formula, space group, system, functional, result
MgCd₃SeTe₃, R3m, applied [112̄0]–[0001] shear of +1.2%, HSE, frequency of the lowest Γ-point optical mode (negative values denote imaginary frequencies) 25.54 1/cm
IrPdCuGa, F4̄3m, +1% equibiaxial strain in (001), rev-vdW-DF2, frequency of the lowest Γ-point optical mode (negative values denote imaginary frequencies) 132.5 1/cm
AuSbAs, P3m1, -, GGA-PBEsol, frequency of the lowest Γ-point optical mode (negative values denote imaginary frequencies) 81.96 1/cm
RbNa₂H₃, Immm, -, GGA-PBEsol, frequency of the lowest Γ-point optical mode (negative values denote imaginary frequencies) 74.04 1/cm; direction-averaged optical dielectric constant 3.099; static refractive index n(0) averaged over directions 1.760
Ti₂WNi, Fm3̄m, "uniaxial ε_[001] = +1.5%, ε_⊥ = 0", r²SCAN, frequency of the lowest Γ-point optical mode (negative values denote imaginary frequencies) 184.6 1/cm
Cu₃PSe₄, P4̄3m, -, PET-OMat-S (machine-learned potential), frequency of the lowest Γ-point optical mode (negative values denote imaginary frequencies) 68.62 1/cm; orientation-averaged phonon thermal conductivity at 300 K 4.009 W/(m·K); direction-averaged lattice contribution to the thermal conductivity at 300 K with every element isotopically pure 4.049 W/(m·K)
CoPt₂Ni, P2/m, +2.4% equibiaxial strain in (001), SevenNet-l3i5 (machine-learned potential), frequency of the lowest Γ-point optical mode (negative values denote imaginary frequencies) 51.15 1/cm
Na6OS2, P-3m1, -, r2SCAN+D4, frequency of the lowest Γ-point optical mode (negative values denote imaginary frequencies) -82.83 1/cm; direction-averaged optical dielectric constant 3.483; static refractive index n(0) averaged over directions 1.866; birefringence (n_e − n_o) 0.016